Task: estimate the r²SCAN result for Mn₂Fe₃Al₄ [I4/mmm].
Answer: net magnetic moment 0.19 μB per atom

Task: estimate the r²SCAN result for the point defect Va_O⁰ in NaScHfO₄ [Pmc2₁] (O-rich chemical potentials).
Answer: formation energy 6.94 eV

Task: estimate the r²SCAN result for Rb₂₄La₇GaSb₁₆O₄₈ [P3̄m1].
Answer: net magnetic moment 0.00 μB per atom

Task: estimate the r²SCAN result for the (112̄1) facet of LiHoGe [P6̄2m].
Answer: surface energy 1.20 J/m²

Q: What does r2SCAN+rVV10 give for Tl₁₆Hg₇WTe₁₆ [Cm]?
A: The shear modulus is 6 GPa and the Young's modulus is 17 GPa.

Task: estimate the G0W0 with the Bethe-Salpeter equation (from r2SCAN) result for cotunnite HfO2 [Pnma].
Answer: theoretical optical gap by G0W0 and the Bethe-Salpeter equation 5.08 eV, energy of the lowest direct exciton by G0W0 and the Bethe-Salpeter equation 5.08 eV and theoretical binding energy of the exciton that the optical gap counts 0.28 eV
When HfO2 (phase not stated) is measured, the band gap is 5.78 eV.

Q: What does r²SCAN give for the (101̄2) facet of ordered Mn₅Sn₁.₅Si₁.₅ [P6̄2m]?
A: The work function is 4.32 eV.

Q: What does G0W0@r2SCAN give for Ca₁₁(CN₂)₂N₆ [P4₂/mnm] (atoms: as cut)?
A: The theoretical band gap by G0W0 is 1.97 eV.

Q: What does r²SCAN give for Y₃CuO₆ [P1̄]?
A: The density is 5.50 g/cm³, the energy above competing phases is 20 meV/atom and the cohesive energy is 6.40 eV/atom.

Task: estimate the r2SCAN+rVV10 result for BaLaCuSe₃ [Pnma].
Answer: formation energy -1.88 eV per atom

Q: What does r2SCANh give for NaLa₁₂Ag₃Ge₄S₂₈ [P3]?
A: The volume is 23.2 Å³ per atom.

Task: estimate the HSE06 result for Al7W12MoO48 [P1].
Answer: theoretical least direct gap 3.40 eV